A15 PtTi3 / PBEsol / average DOS within approximately ±0.4 eV of the Fermi level 1.126 states/eV per atom